First-principles data

CH₂CNH* on Al-terminated NiAl(100) by rev-vdW-DF2 (remark: this method missed its lab check on binding energies) → harmonic ΔG_ads at 200 °C, 10 Pa -1.97 eV, harmonic ΔG_ads at 300 °C, 10 Pa -1.69 eV, harmonic ΔG_ads at 400 °C, 10 Pa -1.40 eV
CH₃ adsorbed on θ-CuAl₂(101) (Al/Cu-terminated) by r2SCAN+rVV10//rev-vdW-DF2 (remark: the same calculation in rev-vdW-DF2 missed its lab check on binding energies) → harmonic ΔG_ads at 200 °C, 10 Pa -1.01 eV, harmonic ΔG_ads at 300 °C, 10 Pa -0.78 eV, harmonic ΔG_ads at 400 °C, 10 Pa -0.56 eV
SiCl₂F₂ adsorbed on CoSi₂(110) exposing both Co and Si atoms by optB88-vdW//rev-vdW-DF2 (remark: the same calculation in rev-vdW-DF2 missed its lab check on binding energies) → harmonic ΔG_ads at 200 °C, 10 Pa 0.76 eV, harmonic ΔG_ads at 300 °C, 10 Pa 1.00 eV, harmonic ΔG_ads at 400 °C, 10 Pa 1.23 eV
Ru(acac)2(CO)2 adsorbed on Al/Ru-terminated RuAl(110), acac: acetylacetonate by optB88-vdW//rev-vdW-DF2 (remark: the same calculation in rev-vdW-DF2 missed its lab check on binding energies) → harmonic ΔG_ads at 200 °C, 10 Pa -1.34 eV, harmonic ΔG_ads at 300 °C, 10 Pa -0.96 eV, harmonic ΔG_ads at 400 °C, 10 Pa -0.59 eV
HiPr-amd adsorbed on Al/Cu-terminated η2-CuAl(001) (axes b < c < a), HiPr-amd: N,N'-diisopropylacetamidine by rev-vdW-DF2 (remark: this method missed its lab check on binding energies) → harmonic ΔG_ads at 200 °C, 10 Pa -0.36 eV, harmonic ΔG_ads at 300 °C, 10 Pa -0.03 eV, harmonic ΔG_ads at 400 °C, 10 Pa 0.30 eV
Al(CH₃)F₂* on Al-terminated Ni₂Al₃(10-11) by RPBE//rev-vdW-DF2 (remark: the same calculation in rev-vdW-DF2 missed its lab check on binding energies) → harmonic ΔG_ads at 200 °C, 10 Pa -0.42 eV, harmonic ΔG_ads at 300 °C, 10 Pa -0.16 eV, harmonic ΔG_ads at 400 °C, 10 Pa 0.11 eV
cyclo-CH₂CH₂CH₂CH₂CH₂CH₂ adsorbed on the Si/Ti-terminated Ti₅Si₃(0001) surface by optB88-vdW//rev-vdW-DF2 (remark: the same calculation in rev-vdW-DF2 missed its lab check on binding energies; the program warned about an electronic state) → harmonic ΔG_ads at 200 °C, 10 Pa 0.33 eV, harmonic ΔG_ads at 300 °C, 10 Pa 0.56 eV, harmonic ΔG_ads at 400 °C, 10 Pa 0.78 eV
CH₃CH₂CH₃ adsorbed on Al-terminated D023-ZrAl₃(110) by rev-vdW-DF2 (remark: this method missed its lab check on binding energies) → harmonic ΔG_ads at 200 °C, 10 Pa 0.77 eV, harmonic ΔG_ads at 300 °C, 10 Pa 0.98 eV, harmonic ΔG_ads at 400 °C, 10 Pa 1.19 eV
CH₃CHCHN(CH₃)CH₃ adsorbed on the NiSi (010) facet terminated by nickel and silicon (b axis shortest, c axis longest) by optB88-vdW//rev-vdW-DF2 (remark: the same calculation in rev-vdW-DF2 missed its lab check on binding energies) → harmonic ΔG_ads at 200 °C, 10 Pa -0.42 eV, harmonic ΔG_ads at 300 °C, 10 Pa -0.10 eV, harmonic ΔG_ads at 400 °C, 10 Pa 0.21 eV
Rh(acac)(cod) adsorbed on Rh(211), acac: acetylacetonate, cod: 1,5-cyclooctadiene by optB88-vdW//rev-vdW-DF2 (remark: the same calculation in rev-vdW-DF2 missed its lab check on binding energies) → harmonic ΔG_ads at 200 °C, 10 Pa -2.06 eV, harmonic ΔG_ads at 300 °C, 10 Pa -1.75 eV, harmonic ΔG_ads at 400 °C, 10 Pa -1.44 eV